Calculated properties

1. C14H14CdN2O5 in P-1: r²SCAN+rVV10 mean atoms-in-molecules (AIM) charge on N -1.34 e, mean atoms-in-molecules (AIM) charge on H 0.15 e, mean atoms-in-molecules (AIM) charge on Cd 1.34 e, mean atoms-in-molecules (AIM) charge on C 0.39 e, mean atoms-in-molecules (AIM) charge on O -1.26 e
2. ScPSe in P4/nmm: r²SCAN reflectivity for light of wavelength 450 nm 45 %, reflectivity for light of wavelength 550 nm 39 %, reflectivity for light of wavelength 633 nm 45 %, reflectivity for light of wavelength 650 nm 47 %
3. AgFe2Cl8 in C2/m: r²SCAN+U+rVV10 splitting between the top valence band and the next same-spin band 0.05 eV
4. Y2AsP in R-3m: r²SCAN reflectivity for light of wavelength 450 nm 35 %, reflectivity for light of wavelength 550 nm 35 %, reflectivity for light of wavelength 633 nm 37 %, reflectivity for light of wavelength 650 nm 37 %
5. Ti12AuGa3 in Pmmm: r²SCAN g(EF) 0.65 per eV per atom
6. CaPt2ZnSi2 in P-3m1: r²SCAN mean atomic volume 17.5 Å^3/atom
7. demicheleite-(Br) (BiSBr): r²SCAN+rVV10 electron effective mass 0.50 mₑ
8. AgC3N2H6S in P-1: r²SCAN+rVV10 elastic modulus c24 -5.4 GPa, elastic modulus c25 -1.9 GPa, elastic modulus c26 -2.9 GPa, elastic modulus c34 0.2 GPa, elastic modulus c35 0.8 GPa, elastic modulus c36 -1.3 GPa
9. Sc(HCO2)3 in R-3c: r²SCAN+rVV10 bulk modulus B0 25 GPa
10. YRu2SiP in I4mm: r²SCAN unscreened Drude plasma frequency ħω_p 4.79 eV, lowest principal unscreened plasma frequency 4.15 eV, solar energy absorption of an opaque layer 49 %, visible light transmission (VLT) through a 10 nm film 31 %, average imaginary part of the interband relative permittivity (800–2500 nm) 19
11. cubic Sr2MgMoO6: r²SCAN valence-band separation Ev1 − Ev2 0.00 eV
12. Hf2Nb4C3S3 in C2/c: r²SCAN Vzz(Hf) 1.14 ×10²¹ V/m², Hf-site field-gradient asymmetry parameter 0.79, modulus of the hafnium nuclear quadrupole coupling e²Qq/h 93.0 MHz, Hf NQR frequency ν_NQR (highest line) 18.6 MHz